monoclinic C₂H₆Zn in No. 14 by r2SCAN+rVV10 → mean electron effective mass 1.03 electron masses
monoclinic C₇H₆Cl₄N₂O₂ in No. 9, 8 GPa by rVV10 (remark: doubtful) → mean electron effective mass 1.41 electron masses
monoclinic InAl₃BN₅ in No. 8 by r²SCAN → mean electron effective mass 0.35 electron masses
monoclinic C₆H₈N₂O₂ in No. 14 by OFR2 → mean electron effective mass 2.57 electron masses